Computed values

According to MACE-MPA-0 (machine-learned potential), BaAuFeF6 in C2 has an average volume per atom of 19 Å³/atom.

At the PBEsol level, LaYAl2 in P4/mmm shows an average volume per atom of 25 Å³/atom.

At the CHGNet 0.3.0 (machine-learned potential) level, Bi2O2S (bismuth oxysulfide) in Pnnm shows an average volume per atom of 20 Å³/atom.

At the r2SCAN level, CaMgAu4In2 in R-3m shows an average volume per atom of 20 Å³/atom.